formula, space group, case, functional, DOS near E_F (about ±0.4 eV) [states/eV per atom]
Co4NiSi10, No. 166, "substitutional Sn on the Si site (site 5 of 5), 10% Sn-doped", PW91, 0.302
Ta3WGe4Si4, No. 8, -, LDA, 0.258